Simulation summary

According to r2SCAN+rVV10, H-covered GaAs(110) at a coverage of 13.3 H atoms/nm², starting from the clean surface (1.35 nm² slab cell) (remark: a rebuilt layer, which a real surface needn't reach) has a Bader charge before modification (mean), lifted surface Ga bonded to 2 added H of 0.68 e, a mean Bader charge of lifted surface Ga bonded to 2 H from the added atoms, after modification of 1.01 e, a Ga–As bond length before modification, averaged over the intact back bonds of raised surface Ga bonded to 2 added H of 2.417 angstrom and a Ga–As bond length following modification, averaged over the intact back bonds of raised surface Ga bonded to 2 added H of 2.509 angstrom.
According to r2SCAN+rVV10, an F atom (in C5HF6O2; bonded to C, and to Hf of the surface) of reacted hexafluoroacetylacetone (enol) (split into C5HF6O2 (on Hf and O) and H (on O)) on HfO2(001) (monoclinic, clean surface) (coverage = 0.95/nm2) (remark: the surface is metastable, as it has a lower form; other products may be lower) has a bonded F–C distance of 1.41 angstrom, a d(F–Hf_surf) of 2.43 angstrom and a height relative to the topmost heavy atom of the surface before adsorption of 0.7 angstrom.
At the r2SCAN+rVV10 level, a 6-atom Au cluster on α-cristobalite SiO2(101) with 2.4 OSiMe3 and 2.4 OH per nm² (lowest heaped or upright form) (remark: may include a change of the surface itself; an atom lies within the surface) shows a d_min(Au-Au) in the cluster of 2.58 angstrom, a shortest bond length to surface H of 2.18 angstrom, a Bader charge transfer from the cluster to the support (positive when the cluster loses electrons) of -0.03 e, a ms of the cluster (Hirshfeld, net) of 0.0 μB and an E_adh, frozen free-cluster reference (positive = bound) of 1.88 eV.
According to r2SCAN + Landauer transport, Cu at the Σ3(112)[1-10] symmetric tilt GB in fcc Rh (substitutional (Rh replaced), solute loading 2.83 atoms per nm²) (remark: this method missed its lab check on pure metals' clean boundaries; may not be converged) has a segregation-induced change in GB specific resistance of 0.078 fΩ m², a specific resistance (resistance × area) of 0.446 fΩ m², a R̄ of 50.8 % and a specific Landauer conductance (per unit area) of 1.139 ×10¹⁵ S/m².
At the r2SCAN+rVV10 level, the ligand transfer F* + Al(CH3)3 → CH3* + AlF(CH3)2, which hands CH3 to a top Zr atom (originally bonded to 6 F; already with 1 CH3 in place of as many F) on β-ZrF4 (100) surface (1.54 nm² slab cell) (remark: this method missed its lab check on barriers; a lower path may exist; a more strongly bound state lies off this path; the product has a lower form) shows an effective barrier including desorption, defined as the largest rise from any state to a later state of 2.07 eV.
At the ωB97M-V/SMD//B3LYP-D4 level, the aqueous oxidation of the Si-Ge bond of Si(GeH3)2F-GeH3 (a cluster model of SiGe) by HO2⁻ (3 further explicit waters, etchant at 1 mol/L, multistep oxidation) (remark: this method missed its lab check; another of the molecules may react from a side branch more easily; ωB97M-V's barriers for Ge and SiGe are far above those from measured etch rates) shows a ΔG‡ at 25 °C (maximum rise in G from the reactants or any prior minimum) of 32.0 kJ mol⁻¹ and a log10(k_Eyring/s⁻¹) per bond at 25 °C with 1 mol/L etchant of 7.2.
At the HSE06 level, Mo_i in tetragonal MgZnSe2 (P-4m2, no. 115) (ordered phase of the alloy) (remark: a lower state may be missing; less sure for a partly filled d or f shell; a charge may not be stable; the host's gap may be too narrow; this method missed its lab check) shows an acceptor ionization energy (0/−1) of 2.92 eV and an acceptor level (0/−1) below Ec of 0.02 eV.
At the r2SCAN with HSE06 band edges level, Ir_Nb in trigonal LiNbO3 (chemical potentials referenced to the elemental phases) (remark: not checked against measurements) shows a formation energy (EF = Eg/2) of 8.35 eV and a most stable charge state with the Fermi level at midgap of 0.00 e.
At the PBEsol on HSE06 geometries level, Ge_La-Y_La in A-La2O3 (charge 0, spin 1/2, about Cs symmetry, nucleus: O with 1 Ge at 1.92 Å, 2 La at 2.47 Å and 1 Y at 2.51 Å, 1.92 Å from the atom with the most spin) (remark: this charge is never the stable one) shows a ¹⁷O Fermi contact term of -89.5 MHz, an anisotropic ¹⁷O hyperfine coupling constant b (A∥ = a + 2b) of -18.9 MHz, an eQV_zz/h at the ¹⁷O nucleus of -4.43 MHz and a local spin population from Voronoi analysis of 0.136 electrons.
According to PBEsol on HSE06 geometries, Si_Ge-V_Ge in rutile GeO2 (charge -3, spin 1/2, about C1 symmetry, nucleus: O with 1 Si at 1.80 Å and 2 Ge at 1.90 to 1.96 Å, 2.32 Å from the atom with the most spin) has a ¹⁷O Fermi contact term of -19.5 MHz, an anisotropic ¹⁷O hyperfine coupling constant b (A∥ = a + 2b) of -23.9 MHz, an eQV_zz/h at the ¹⁷O nucleus of 5.16 MHz and a local spin population from Voronoi analysis of 0.143 electrons.
According to PBE0-D3(BJ)//ωB97X-D3(BJ), the gas-phase dissociative electron attachment e⁻ + Te(NEt2)(OH) → Te(OH) + NEt2⁻ (remark: not checked against measurements) has a 0 K thermochemical limit for the reaction of 1.31 eV.
According to rev-vdW-DF2, the reaction Cu(hfac)* + H* → Cu* + Hhfac* on Al/Cu-terminated η2-CuAl(001) (axes b < c < a) (Hhfac: hexafluoroacetylacetone (enol), hfac: hexafluoroacetylacetonate) (remark: the saddle is only one stage's, and another may be higher; DFT didn't follow the whole path) has a Cu–O distance in the transition state, breaking bond of 2.00 angstrom, a forming O-H bond distance at the TS of 1.37 angstrom, a rigid-slab imaginary frequency at the first-order saddle point, given as a positive number of 1122 1/cm, a net charge on the adsorbate at the saddle point (Bader partitioning) of -2.31 e and a ΔE_ZPE‡ for the forward reaction of -0.07 eV.